DFT results

When MgRuCoSi (space group F-43m) is calculated with PET-OMat-S (machine-learned potential), the shear modulus (Hill average) is 86.87 GPa, the Young's modulus (Hill average) is 223.9 GPa, the elastic constant C11 is 306.2 GPa, the elastic constant C12 is 111.8 GPa, the elastic constant C44 is 80.59 GPa and the Poisson's ratio (Hill average) is 0.289.